Formula; System; Functional; Remark; Copper-63 hyperfine interaction along the principal axis of weakest coupling [MHz]; Principal copper-63 hyperfine component of intermediate magnitude [MHz]; Largest-magnitude principal value of the ⁶³Cu hyperfine tensor [MHz]; ⁶³Cu Fermi contact term due to core polarisation [MHz]
baddeleyite-type HfO2; In-Cu pair (In_Hf–Cu_i), charge +1, spin 1/2, about C1 symmetry, nucleus: Cu with 4 O at 1.90 to 1.93 Å, 1 In at 2.51 Å and 1 Hf at 2.58 Å, part of the defect and with the most spin; HSE06; "transition-metal guests' couplings missed their lab check; much of the isotropic part may be the PAW potential's error; the orbital term is left out, and may be large"; -100; -111; -889; -196